formula & system & functional & remark & result \\
\hline
bare Cu(111) surface & reaction Ru(tmm)(CO)3 → Ru(tmm)(CO)2* + CO* (Ru(tmm)(CO)3 = tricarbonyl(trimethylenemethane)ruthenium) at a full inhibitor layer of 1,3-diisopropylimidazol-2-ylidene (bound by IiPr → IiPr*; 1.3 per nm²), less one molecule per cell,, 1.48 nm² cell & r²SCAN+rVV10 & - & Ru–C distance between the reacting atoms in the transition state 2.52 angstrom; C–Cu distance between the reacting atoms in the transition state 1.92 angstrom \\
bare Ir(111) surface & reaction Ru(tmm)(CO)3 → Ru(tmm)(CO)2* + CO* (Ru(tmm)(CO)3 = tricarbonyl(trimethylenemethane)ruthenium) at a full inhibitor layer of (dimethylamino)trimethylsilane (bound by SiMe3(NMe2) → SiC5H14N* + ½ H2; 1.9 per nm²), 1.59 nm² cell & r²SCAN+rVV10 & the inhibitors move aside, over an unknown barrier & Ru–C distance between the reacting atoms in the transition state 2.71 angstrom; Ru–Ir distance between the reacting atoms in the transition state 2.74 angstrom; C–Ir distance between the reacting atoms in the transition state 1.86 angstrom \\